DFT results

Formula & Space group & System & Functional & Remark & Result \\
\hline
cubic Ir$_6$Sn$_2$B & Fm$\bar{3}$m & - & r²SCAN & metallic, and in good metals electrons carry most of the heat & B/G 2.20; longitudinal wave velocity 5.00 km s⁻¹; transverse sound velocity 2.66 km s⁻¹; Debye-averaged speed of sound 2.97 km s⁻¹; T$_{Debye}$ 362 K; minimal lattice thermal conductivity (k$_{min}$) 0.96 W/m-K \\
Zr2SeS3 & Pmn21 & - & r2SCAN+rVV10 & - & electron band mass 0.91 m₀ \\
tetragonal Tl$_4$Zn$_3$F$_{10}$ & I4/mmm & - & r²SCAN & elastically unstable & volumetric mass density 7.76 g/cm^3 \\
BaTiSe3 & Cc & - & r2SCAN+SOC & - & valence-band spin-splitting energy 0.00 meV; α (VB spin splitting) 0.12 eV Å; spin-orbit-induced spin splitting in the conduction band 19 meV; conduction band spin splitting parameter α$_c$ 0.31 eV Å \\
double perovskite Sr$_2$YIrO$_6$ & P2$_1$/c & - & r²SCAN & - & E$_f$ -2.60 eV per atom \\
cubic Ca$_3$Rh$_4$In$_4$ & I$\bar{4}$3m & - & r²SCAN & - & average volume per atom 23.3 Å3/atom \\
C12H12F8I2N2 & P21/c & - & r2SCAN+rVV10 & - & calculated smallest valence-to-conduction band separation at the same k-point 4.25 eV; calculated band-gap energy (incl. SOC) 4.01 eV \\
Sr(BrO3)2·H2O & C2/c & - & r²SCAN & - & mean atoms-in-molecules (AIM) charge on Sr 1.73 e; mean atoms-in-molecules (AIM) charge on H 0.62 e; mean atoms-in-molecules (AIM) charge on Br 2.14 e; mean atoms-in-molecules (AIM) charge on O -1.04 e \\
tetragonal La$_2$Ir$_4$SnAs$_3$ & P$\bar{4}$m2 & - & r²SCAN & - & average volume per atom 19.4 Å3/atom \\
monoclinic Na$_2$TlPuCl$_8$ & P2/m & - & r2SCAN+rVV10 & - & average volume per atom 26.9 Å3/atom \\
monoclinic Sr$_2$Sn(OH)$_8$ & P2$_1$/c & 119Sn Mössbauer spectrum & r²SCAN & - & Sn Mössbauer isomer shift with respect to CaSnO$_3$ or SnO$_2$ 0.11 mm/s; quadrupole splitting (QS) at the Sn site 0.38 mm/s; Sn-site V$_{zz}$ -4.02 ×10²¹ V/m²; (V$_{xx}$ − V$_{yy}$)/V$_{zz}$ at the Sn site 0.94 \\
trigonal Au$_4$Ga$_3$Sb$_3$ & P3m1 & - & r²SCAN & - & imaginary part of the interband dielectric function at 3 eV 9.8; imaginary part of the interband dielectric function at 5 eV 5.1 \\
monoclinic AsTe$_2$ & C2/m & - & r2SCAN+rVV10 & - & per-atom electron population of the occupied Te(5p) states 4.0; E$_F$-referenced center of mass of the occupied Te 5p partial DOS -2.85 eV \\
tetragonal Au$_2$MnSn & P4/mmm & - & r²SCAN & - & C11 115 GPa; C12 92.6 GPa; C13 96.8 GPa; C33 104 GPa; C44 32.4 GPa; C66 27.5 GPa \\
monoclinic La$_8$RuGa$_2$ & C2/m & - & r²SCAN & - & bare intraband plasma frequency ħω_p 2.36 eV; lowest principal unscreened plasma frequency 2.18 eV; lowest plasmon energy ħω_pl 10.97 eV; negative of the ratio of the real to the imaginary part of the permittivity at 633 nm 0.15; percentage of solar radiation absorbed by an opaque slab 37 %; visible transmittance T$_{vis}$ at a film thickness of 10 nm 17 % \\
trigonal BaBiAtO$_6$ & P312 & - & r2SCAN shifted to the HSE06 gap & - & static refractive index n(0) 2.11; high-frequency relative permittivity 4.47; n at 589 nm 2.22; birefringence in the long-wavelength limit 0.156; birefringence at a wavelength of 589 nm 0.204; Abbe number (ν$_d$) 12 \\
cubic PdAgZnGa & F$\bar{4}$3m & - & r²SCAN & - & volume-normalized absorption cross section of a small nanosphere in water (400–700 nm) 29 μm²/μm³; volume-normalized absorption cross section of a small nanosphere in water (700–1350 nm) 1.5 μm²/μm³ \\
cubic Mg$_6$GaO$_8$ & Fm$\bar{3}$m & - & r²SCAN & - & plasma frequency 1.05 eV; root-mean-square Fermi velocity 1.18 ×10⁵ m/s; ρ·λ 62.5 ×10⁻¹⁶ Ω m²; current spin polarisation P -100 % \\
LaS2Br2 & C2/m & - & r2SCAN+rVV10 & - & distance to the convex hull 122 meV per atom; atomization energy per atom 4.21 eV per atom; volumetric mass density 3.40 g/cm^3 \\
monoclinic Sc$_6$PdP$_2$Se$_3$ & C2/m & - & r²SCAN & - & per-atom electron population of the occupied Sc(3d) states 1.9; E$_F$-referenced center of mass of the occupied Sc 3d partial DOS -2.96 eV; per-atom electron population of the occupied Pd(4d) states 9.3; E$_F$-referenced center of mass of the occupied Pd 4d partial DOS -3.70 eV; per-atom electron population of the occupied P(3p) states 4.1; E$_F$-referenced center of mass of the occupied P 3p partial DOS -3.46 eV \\
Mg3Rh5P2 & P4/mbm & - & r²SCAN & - & average volume per atom 14.8 Å3/atom \\
ScNi2B2 & I4/mmm & - & r²SCAN & - & C11 302 GPa; C12 188 GPa; C13 150 GPa; C33 365 GPa; C44 158 GPa; C66 176 GPa \\
Ag8In2Al & C2/m & - & r²SCAN & - & bulk resistivity times mean free path along the axis where the product is largest 16.8 ×10⁻¹⁶ Ω m² \\
tetragonal CsPb & I4$_1$/acd & - & r2SCAN shifted to the HSE06 gap & - & real part of the refractive index at 589 nm with the electric field perpendicular to c 3.79; RI at 589 nm (along c) 3.95 \\